DFT results

| Compound | Space group | Case | Method | Remark | Result |
|---|---|---|---|---|---|
| Ti3Cu4Ga2 | P-62m | - | vdW-DF3-opt1 | - | density of states within about 0.2 eV of the Fermi level 0.637 states/eV per atom |
| SrCa2Ga | P4mm | - | DFT (PBEsol) | - | resistivity times mean free path, ρλ (mean over directions) 20.02 10⁻¹⁶ Ω m²; resistivity times mean free path, ρλ (in the basal plane) 20.77 10⁻¹⁶ Ω m²; resistivity times mean free path, ρλ (along c) 18.68 10⁻¹⁶ Ω m²; Poisson's ratio (Hill average) 0.242; longitudinal speed of sound in a polycrystal 3.833 km/s; transverse speed of sound in a polycrystal 2.237 km/s |
| Be2Cd3S3Se2 | #160 | - | r2SCAN meta-GGA | - | formation energy -0.76 eV per atom |
| IrPtSn4 | #123 | -1.6% biaxial strain in the (001) plane | r2SCAN meta-GGA | - | volume 21.7 Å³ per atom |
| BiSbSTeSe | #8 | -1% biaxial strain in the (100) plane | DFT-LDA | doubtful: the k-points may have missed a band edge, or a crossing of bands | calculated band gap 0.31 eV |
| barium trisulfide (BaS3) | #113 | +0.5% biaxial strain in the (001) plane | MACE-MPA-0+D3(BJ) (machine-learned potential) | - | energy relative to the unstrained cell 0.306 meV/atom; mean in-plane stress, positive in tension 0.390 GPa |
| ordered In0.8Al0.2P0.2Sb0.8 | #160 | on the lattice of Ga4AlPSb4 | HISS | doubtful | calculated band gap 0.58 eV |
| CsNa2Sc3Se6 | #8 | - | r2SCAN meta-GGA | doubtful | hole mass (harmonic mean over directions) 0.497 m_e |